Q: What does RPBE//rev-vdW-DF2 give for the reaction Ru(CH2CHCHCH2)(PhEt)* → Ru(CH2CHCHCH)(PhEt)* + H* on Ru(10-15) (PhEt: ethylbenzene)?
A: The activation barrier from the adsorbed reactant is 0.88 eV and the energy of the transition state relative to the gas-phase reactant is -0.88 eV.